{"formula": "AgAlSiTe4", "sg": "I-4", "case": "uniaxial ε_[001] = +2.4%, ε⊥ = 0", "xc": "HSE06", "mean electron effective mass [m_e]": 0.51}
{"formula": "PbMg4SSe4", "sg": "R3m", "xc": "r²SCAN", "mean electron effective mass [m_e]": 0.44}
{"formula": "CO2", "sg": "Pa-3", "case": "pressure: 4 GPa", "xc": "LDA", "remark": "doubtful: the pseudopotential, basis or grid may have caused an error", "mean electron effective mass [m_e]": 4.28}
{"formula": "RbCl", "sg": "R3m", "observed": "RbCl (Fm-3m): electron mass 1 m_e (polaron mass, low magnetic field, approximate, cyclotron resonance)", "xc": "LDA", "mean electron effective mass [m_e]": 0.42}
{"formula": "Rb2InH5", "sg": "P4/mmm", "xc": "LDA", "mean electron effective mass [m_e]": 0.38}
{"formula": "Li3TeS3F", "sg": "R3m", "xc": "PBEsol", "mean electron effective mass [m_e]": 0.42}
{"formula": "C6H13ClN2", "sg": "Cmc2_1", "xc": "LDA", "mean electron effective mass [m_e]": 1.26}
{"formula": "SrSb4", "sg": "P21/c", "xc": "r²SCAN", "mean electron effective mass [m_e]": 0.51}
{"formula": "Li2CN2", "sg": "I4/mmm", "case": "+1% biaxial strain in the (001) plane, other dimensions held", "xc": "r²SCAN", "mean electron effective mass [m_e]": 0.74}
{"formula": "SrO2", "sg": "I4/mmm", "xc": "MVS", "mean electron effective mass [m_e]": 0.59}
{"formula": "C", "sg": "C2/m", "case": "under uniaxial strain of +1% in the [100] direction", "observed": "unstrained C (diamond, Fd-3m): electron mass 0.386 m_e (single crystal, conductivity, time-resolved cyclotron resonance)", "xc": "vdW-DF2", "mean electron effective mass [m_e]": 0.48}
{"formula": "YLuTi2O7", "sg": "C2", "xc": "PBEsol", "remark": "doubtful", "mean electron effective mass [m_e]": 2.57}
{"formula": "C18H10S4", "sg": "P-1", "case": "pressure: 4 GPa", "xc": "SCC-DFTB+LJ (tight binding)", "mean electron effective mass [m_e]": 1.13}
{"formula": "AgGaS2", "sg": "R3m", "case": "at the lattice parameters of AgAlS2", "xc": "r²SCAN", "mean electron effective mass [m_e]": 0.30}
{"formula": "KGaS2", "sg": "C2", "xc": "HSE06", "mean electron effective mass [m_e]": 0.36}
{"formula": "orthorhombic tridymite (SiO2)", "sg": "C2221", "observed": "SiO2 (amorphous): electron mass 0.5 m_e (film, tunnelling effective mass, thermally grown thin oxide, Fowler-Nordheim tunnelling)", "xc": "r²SCAN", "mean electron effective mass [m_e]": 0.56}
{"formula": "NaCuCdS2", "sg": "P3m1", "case": "at 6 GPa", "xc": "PBEsol", "mean electron effective mass [m_e]": 0.15}
{"formula": "LiS", "sg": "P63/mmc", "case": "+3% biaxial strain in the (0001) plane", "xc": "vdW-DF3-opt1", "mean electron effective mass [m_e]": 0.58}
{"formula": "Pb2Mg2SSe3", "sg": "P3m1", "case": "at the lattice parameters of Pb2Cd2SSe3", "xc": "HSE06", "mean electron effective mass [m_e]": 0.45}
{"formula": "LaBi2O4Cl", "sg": "P4/mmm", "xc": "vdW-DF-C09", "mean electron effective mass [m_e]": 0.27}
{"formula": "GaAl2P2As", "sg": "P3m1", "xc": "PBEsol", "mean electron effective mass [m_e]": 0.38}
{"formula": "BaNiO2", "sg": "Cmcm", "case": "under biaxial strain of +2.4% in the (100) plane, other dimensions fixed", "xc": "PBEsol", "remark": "doubtful", "mean electron effective mass [m_e]": 1.36}
{"formula": "1T-HfS2", "sg": "P-3m1", "case": "-1% uniaxial strain along [0001]", "xc": "vdW-DF-C09", "mean electron effective mass [m_e]": 0.52}
{"formula": "Li4Sr4Bi3Sb", "sg": "I4mm", "xc": "PBEsol", "remark": "doubtful", "mean electron effective mass [m_e]": 0.15}
{"formula": "C4Cl6", "sg": "C2/m", "case": "pressure: 6 GPa", "xc": "HSE06+D3", "remark": "doubtful: two programs disagree under rVV10", "mean electron effective mass [m_e]": 0.97}
{"formula": "Ba4CuAuAs2", "sg": "P4/mmm", "xc": "BEEF-vdW", "mean electron effective mass [m_e]": 0.16}
{"formula": "GaVO4", "sg": "I4_1/amd", "xc": "PBEsol", "mean electron effective mass [m_e]": 1.76}
{"formula": "InGa5Al2P2As6", "sg": "Fmm2", "case": "-3% (001) biaxial strain", "xc": "PBEsol", "remark": "doubtful", "mean electron effective mass [m_e]": 0.07}
{"formula": "RbAlS2", "sg": "Ama2", "xc": "TASK", "remark": "doubtful", "mean electron effective mass [m_e]": 0.55}
{"formula": "SnGeO3", "sg": "R-3", "case": "under uniaxial strain of +2% in the [11-20] direction", "xc": "r2SCAN-L", "remark": "doubtful", "mean electron effective mass [m_e]": 0.91}
{"formula": "HfSiO4", "sg": "Cmmm", "case": "+1.2% (010) biaxial strain", "xc": "LDA", "mean electron effective mass [m_e]": 0.51}
{"formula": "PbMg2Se2Te", "sg": "Immm", "xc": "HSE06", "mean electron effective mass [m_e]": 0.30}